Formula	System	Method	Remark	Length of the shortest adsorbate-to-surface Cl-Hf bond [Å]	Shortest Cl-H···O hydrogen bond length, from adsorbate H to acceptor O [Å]	Maximum adsorption-induced Cl–H bond length change [Å]
HCl on hydroxylated monoclinic HfO$_2$($\bar{1}$11) with 2.3 terminal and 2.3 bridging OH per nm²	0.76 intact molecules per nm²	r2SCAN+rVV10	at best metastable, as a reacted form is lower in r2SCAN+rVV10	3.02	1.93	0.040